{"formula": "Sc-doped wurtzite AlN with Sc on 37.5% of cation sites", "case": "stress-free, one quasi-random Al30Sc18N48 cell", "xc": "r2SCAN", "static permittivity perpendicular to c (at fixed strain)": 9.62, "static permittivity along c (at fixed strain)": 13.18}
{"formula": "wurtzite GaN with Be on 18.8% of the cation sites and compensating vacancies on 6.25% of the N sites", "case": "stress-free, one quasi-random Ga39Be9N45 cell", "xc": "HSE06", "remark": "not checked against measurements", "static permittivity perpendicular to c (at fixed strain)": 8.80, "static permittivity along c (at fixed strain)": 10.11}
{"formula": "wurtzite-phase Al0.67Sc0.33N in which phosphorus occupies 2.08% of the anion positions", "case": "stress-free, one quasi-random Al32Sc16PN47 cell", "xc": "r2SCAN+rVV10", "static permittivity perpendicular to c (at fixed strain)": 9.64, "static permittivity along c (at fixed strain)": 13.43}
{"formula": "wurtzite Al0.75Sc0.25N with Y on 4.17% of the cation sites", "case": "stress-free, one quasi-random Al34Sc12Y2N48 cell", "xc": "r2SCAN", "static permittivity perpendicular to c (at fixed strain)": 9.44, "static permittivity along c (at fixed strain)": 12.50}
{"formula": "wurtzite Al0.75Sc0.25N doped with O (6.25% of anion sites), charge-compensated by cation vacancies (2.08% of cation sites)", "case": "(0001) film at -1% biaxial strain, one quasi-random Al35Sc12N45O3 cell", "xc": "r2SCAN+rVV10", "remark": "not checked against measurements", "static permittivity perpendicular to c (at fixed strain)": 8.74, "static permittivity along c (at fixed strain)": 11.14}
{"formula": "Lu-doped wurtzite Ga0.75Sc0.25N with Lu on 16.7% of cation sites", "case": "stress-free, one quasi-random Ga28Sc12Lu8N48 cell", "xc": "r2SCAN", "remark": "not checked against measurements", "static permittivity perpendicular to c (at fixed strain)": 10.89, "static permittivity along c (at fixed strain)": 14.48}
{"formula": "Lu-doped wurtzite AlN with Lu on 8.33% of cation sites", "case": "(0001) film at +2% biaxial strain, one quasi-random Al44Lu4N48 cell", "xc": "r2SCAN", "remark": "not checked against measurements", "static permittivity perpendicular to c (at fixed strain)": 8.58, "static permittivity along c (at fixed strain)": 10.52}
{"formula": "Ga-doped wurtzite Al0.75Sc0.25N with Ga on 16.7% of cation sites", "case": "(0001) film at 0% biaxial strain, one quasi-random Al28Sc12Ga8N48 cell", "xc": "r2SCAN+rVV10", "remark": "not checked against measurements", "static permittivity perpendicular to c (at fixed strain)": 9.34, "static permittivity along c (at fixed strain)": 11.99}
{"formula": "wurtzite AlN with Mg on 16.7% of the cation sites and Ta on 8.33% of the cation sites", "case": "stress-free, one quasi-random Al36Mg8Ta4N48 cell", "xc": "LDA", "static permittivity perpendicular to c (at fixed strain)": 8.86, "static permittivity along c (at fixed strain)": 10.90}
{"formula": "GaN (wurtzite), Mg content 12.5% and Ti content 12.5% of cation sites", "case": "stress-free, one quasi-random Ga36Mg6Ti6N48 cell", "xc": "r2SCAN+rVV10", "remark": "not checked against measurements", "static permittivity perpendicular to c (at fixed strain)": 10.52, "static permittivity along c (at fixed strain)": 12.26}
{"formula": "wurtzite AlN with Ca on 8.33% of the cation sites and Ge on 8.33% of the cation sites", "case": "stress-free, one quasi-random Al40Ca4Ge4N48 cell", "xc": "r2SCAN", "static permittivity perpendicular to c (at fixed strain)": 8.44, "static permittivity along c (at fixed strain)": 9.92}
{"formula": "AlN (wurtzite), Mg content 8.33% and Hf content 8.33% of cation sites", "case": "(0001) film at -2% biaxial strain, one quasi-random Al40Mg4Hf4N48 cell", "xc": "PBEsol", "remark": "not checked against measurements", "static permittivity perpendicular to c (at fixed strain)": 8.63, "static permittivity along c (at fixed strain)": 10.92}
{"formula": "wurtzite AlN with Sc on 16.7% of the cation sites, with the dopants filling adjacent basal planes in turn", "case": "stress-free, Al40Sc8N48 cell", "xc": "HSE06", "static permittivity perpendicular to c (at fixed strain)": 8.65, "static permittivity along c (at fixed strain)": 9.96}
{"formula": "AlN (wurtzite), Mg content 8.33% and Zr content 8.33% of cation sites", "case": "(0001) film at +1% biaxial strain, one quasi-random Al40Mg4Zr4N48 cell", "xc": "r2SCAN", "remark": "not checked against measurements", "static permittivity perpendicular to c (at fixed strain)": 8.78, "static permittivity along c (at fixed strain)": 11.52}
{"formula": "wurtzite Al0.75Sc0.25N with Y on 8.33% of the cation sites", "case": "stress-free, one quasi-random Al32Sc12Y4N48 cell", "xc": "r2SCAN+rVV10", "static permittivity perpendicular to c (at fixed strain)": 9.71, "static permittivity along c (at fixed strain)": 13.29}
{"formula": "AlN (wurtzite), Mg content 25% and Hf content 25% of cation sites", "case": "stress-free, one quasi-random Al24Mg12Hf12N48 cell", "xc": "HSE06", "static permittivity perpendicular to c (at fixed strain)": 9.28, "static permittivity along c (at fixed strain)": 14.77}